Calculated properties

According to HSE06 on r²SCAN geometries, the O atom (of those within 4 Å) whose 1s level changes most at an O vacancy holding one H (charge -1; with two electrons trapped on metals) in amorphous In-Ga-Zn-O (In:Ga:Zn = 1:2:1) (remark: such values missed their lab check; a learned potential made the glass; some sites may ionize in a larger cell; some sites aren't minima in HSE06; some sites include a lasting rearrangement of the glass; most sites are probably less stable than at charge +1) has an unsigned ¹⁷O QCC (C_Q), avg. of 28 sites of 4.42 MHz, a ¹⁷O NMR quadrupolar coupling magnitude abs(C_Q), lowest of 28 sites of 1.23 MHz, an unsigned ¹⁷O QCC (C_Q), max. over 28 sites of 6.14 MHz, a 1σ spread in the magnitude of C_Q(¹⁷O) across 28 sites of 1.22 MHz, a mean absolute nuclear quadrupole coupling constant C_Q of oxygen-17 across the 5 sites bonded to 2 gallium and 1 zinc neighbours of 5.04 MHz and a mean absolute nuclear quadrupole coupling constant C_Q of oxygen-17 across the 5 sites bonded to 1 indium and 2 gallium neighbours of 5.40 MHz. At the LAK on r²SCAN geometries level, a Ga atom (bonded to 4 O; 3.85 Å from the defect) at interstitial H (charge -1; as a hydroxyl; nearest metals Zn at 2.2 Å, Ga at 2.5 Å, Zn at 2.5 Å, Zn at 2.7 Å and Ga at 3.0 Å) in Ga-Zn-O in the amorphous phase (Ga:Zn at. ratio 1:1) (remark: such values missed their lab check; a learned potential made the glass; metals trap two of the electrons) shows a ⁷¹Ga quadrupolar coupling constant C_Q of -14.2 MHz.